DFT results

Formula; Symmetry; System; Method; Remark; E_f [eV]
YAgSeTe; Cmm2; neutral Se vacancy, 32-atom cell, from the pure elements; MACE-MPA-0+D3(BJ) (machine-learned potential); -; 2.95
CaInVF6; P312; neutral Ca interstitial, 27-atom cell, from the pure elements; r²SCAN; doubtful: it includes the strain energy of another functional's geometry; -3.56
BaSi6; Cmcm, no. 63; neutral Si_i, 28-atom cell, Si-rich; GGA-PBEsol; doubtful: it relaxed to a cell whose proportions differ from the given one's by over 8%; 2.09
Y2ScAlN4; I-4, no. 82; neutral Va_Al, 40-atom cell, from the pure elements; DFT-LDA; doubtful: it includes the strain energy of another functional's geometry; 9.15
TiMo2Si2C5; R3m; neutral Si vacancy (site 1 of 2), 40-atom cell, from the pure elements; r2SCAN+SOC; -; 5.91
Cs2Li2HfSe4; C222, no. 21; neutral Li_Hf, 36-atom cell, from the pure elements; BLYP; doubtful: it includes the strain energy of another functional's geometry; 5.01
Ca2IrRh3; R-3m, no. 166; neutral Va_Ir, 24-atom cell, from the pure elements; revTPSS; doubtful: it includes the strain energy of another functional's geometry; 1.59
SnGeSi4; I-4m2; neutral Si vacancy (next to 2 Ge and 2 Si), 30-atom cell, from the pure elements; DFT-LDA; doubtful: it includes the strain energy of another functional's geometry; 3.45
In6TeS2Se3; Cm, no. 8; neutral Va_S (site 2 of 2), 36-atom cell, from the pure elements; DFT-LDA; doubtful: it includes the strain energy of another functional's geometry; 2.74
Mg7In; Fm-3m; neutral In vacancy, 64-atom cell, Mg-rich; PET-OMAD-S (machine-learned potential); -; 0.80
MgCdZn2Se4; Pmm2; neutral Zn-on-Cd antisite, 32-atom cell, from the pure elements; r2SCAN+D4; -; -0.16
ZrI2Cl; Amm2, no. 38; neutral Va_I (site 3 of 3), 32-atom cell, from the pure elements; HSE06+D3(BJ); doubtful: it includes the strain energy of another functional's geometry; 4.02
Sr4CaAl9; R-3m; neutral O interstitial, 28-atom cell, from the pure elements; r2SCAN+D3(BJ); -; -4.67
Fe2NiZnN; P4/mmm, no. 123; neutral Va_Ni, 30-atom cell, from the pure elements; MACE-MPA-0 (machine-learned potential); -; 0.96
MnCo2Al; P4/mmm, no. 123; neutral Va_Co, 32-atom cell, from the pure elements; r²SCAN; -; 1.95
BaZnGa2Al; I-4m2; neutral Ba vacancy, 25-atom cell, from the pure elements; r2SCAN+D3(BJ)+SOC; doubtful: it includes the strain energy of another functional's geometry; 3.77